Calculated properties

We ran r2SCAN+U on Ba1 O4 Ti2 [#71] and found that its largest atomic moment is 0.63 μB, its magnetisation is 0.00 T and its lead of parallel spins over the best other order is -66 meV per magnetic atom.